Computed values

(101) Pd2Ge surface (No. 139), 13.3-Å-thick slab
functional: SevenNet-0 (machine-learned potential)
remark: doubtful
γ_surf: 1.0 J/m²

(11-20) Co2ZrP2 surface (No. 164), 3.6-Å-thick slab
functional: hybrid DFT (HSE06)
remark: doubtful: it includes the strain energy of another functional's geometry
γ_surf: 1.9 J/m²

Mg2SiO4 (P-3m1), C substituting for O (site 1 of 2), 1 in 24
functional: PBEsol+SOC
total magnetic moment per cell: 2 Bohr magnetons
largest atomic spin magnetic moment: 0.775 Bohr magnetons
largest single-atom μ_orb (magnitude): 0.000 Bohr magnetons

TiNb2Ga4 (I4/mmm), neutral Ti vacancy, 28-atom cell
functional: DFT-PBEsol
density of states within about 0.4 eV of the Fermi energy: 0.475 states/eV per atom

Ga5InN5As (No. 8), neutral v_{N} (site 1 of 5), 36-atom host supercell, chemical potentials taken from the elemental phases
functional: SG4
remark: doubtful: it includes the strain energy of another functional's geometry
energy of formation: 1.6 eV

(001) PdV surface (No. 129), 5.9-Å-thick slab
functional: DFT (r2SCAN)
remark: doubtful
density of states within about 0.2 eV of the Fermi energy: 1.359 states/eV per atom

HfK2H6 (No. 189)
functional: SevenNet-l3i5 (machine-learned potential)
c44: 14.56 GPa
Poisson's ratio (Hill): 0.228
polycrystalline longitudinal sound velocity: 3.735 km s⁻¹
polycrystalline shear wave velocity: 2.217 km s⁻¹
θD^el: 315.8 K

Li2PtAl (F-43m)
functional: hybrid DFT (HSE06)
computed electronic band gap: 0.0 eV

(100) Al2AgSrSi surface (No. 44), 6.3-Å-thick slab
functional: DFT (LDA)
remark: doubtful: it includes the strain energy of another functional's geometry
γ_surf: 1.2 J/m²

AlFeRu2 (No. 123), neutral Fe_{Al}, 32-atom host supercell, chemical potentials taken from the elemental phases
functional: r2SCAN+rVV10
energy of formation: 1.7 eV

(100) Co5Nb surface (No. 65), 3.6-Å-thick slab
functional: DFT (r2SCAN)
density of states within about 0.2 eV of the Fermi energy: 0.830 states/eV per atom
spin polarisation of the electronic states near the Fermi level: -28.46 %
largest atomic spin magnetic moment: 1.919 Bohr magnetons

AuKRbSb (No. 38), Si_{Sb} (10-fold site), site fraction 1/8
functional: hybrid DFT (HSE06)
computed E_LUMO − E_HOMO: 0.735 eV
total magnetic moment per cell: 1 Bohr magnetons
largest atomic spin magnetic moment: 0.206 Bohr magnetons

Sc5RbTe7Se (No. 8)
functional: PET-OMat-S (machine-learned potential)
polycrystalline shear wave velocity: 1.932 km s⁻¹
θD^el: 202.1 K

MoCoPt14 (P4/mmm), neutral Pt vacancy (site 3 of 5), 32-atom cell
functional: DFT (r2SCAN)
density of states within about 0.4 eV of the Fermi energy: 1.105 states/eV per atom
spin polarisation of the electronic states near the Fermi level: -4.25 %
largest atomic spin magnetic moment: 2.325 Bohr magnetons

Ru2TiHf7 (No. 1)
functional: DFT-PBEsol
density of states within about 0.4 eV of the Fermi energy: 1.034 states/eV per atom
enthalpy of mixing ΔH_mix from the I4/m end members Ti4Ru and Hf4Ru: 11.29 meV atom⁻¹

PtNi (No. 12), neutral v_{Pt} (next to 8 Ni and 4 Pt), Ni-rich environment, 32 atoms per supercell
functional: hybrid DFT (HSE06)
remark: doubtful: it includes the strain energy of another functional's geometry
energy of formation: 0.2 eV

Fe2Pt5Pd5 (C2/m), neutral Fe-on-Pt antisite (next to 2 Fe, 7 Pd and 3 Pt), 36-atom cell, from the pure elements
functional: DFT (r2SCAN)
energy of formation: -0.2 eV

Ni5GeSi (No. 123), neutral v_{Ge}, 28-atom host supercell, chemical potentials taken from the elemental phases
functional: DFT-PBEsol
energy of formation: 4.0 eV

Ag2In2Sn (P4/mbm), (100) surface, 4.1 Å film
functional: hybrid DFT (HSE06)
work function Φ: 4.0 eV

Ni2Pt7, (11-20) thin film, slab thickness ca. 7 Å, Miller indices {211} in the underlying cubic lattice, Ir substitution at the outermost Pt positions
functional: DFT (r2SCAN)
density of states within about 0.2 eV of the Fermi energy: 0.985 states/eV per atom
spin polarisation of the electronic states near the Fermi level: -9.02 %
largest atomic spin magnetic moment: 1.184 Bohr magnetons

IrRhB2O6 (No. 148), Pb_{Ir}, site fraction 1/4
functional: DFT (r2SCAN)
lattice parameter a: 4.711 Å
unit-cell edge length c: 14.85 Å
average distance from the dopant site to its 6 nearest neighbors: 2.295 Å
atomic volume change ΔΩ/Ω0: 4.302 %

AlAuTa2 (No. 71)
functional: DFT (r2SCAN)
lattice parameter a: 3.902 Å
unit-cell parameter b: 3.919 Å
unit-cell edge length c: 8.767 Å

(100) AlPt5 surface (No. 12), 11.5-Å-thick slab
functional: HISS
work function Φ: 5.5 eV

AgSbSe3 (No. 12)
functional: hybrid DFT (HSE06)
computed electronic band gap: 0.0 eV